DFT results

r2SCAN meta-GGA predicts that ordered AlP₀.₇₅As₀.₂₅ (Amm2) ((010) biaxial strain, ε = -4.5%) has a volume of 19.8 A^3/atom.